First-principles data

- Na3Mg6Al(PO4)6 (R-3c): DFT (r2SCAN) cell volume per atom 9.9 Å³/atom
- In7HfO12 (R-3): DFT (r2SCAN) cell volume per atom 13.4 Å³/atom
- TiTa₃Re₄ (Im3̄m): DFT (r2SCAN) cell volume per atom 15.9 Å³/atom
- Sr2CaSn6N6 (R-3): DFT (r2SCAN) cell volume per atom 19.3 Å³/atom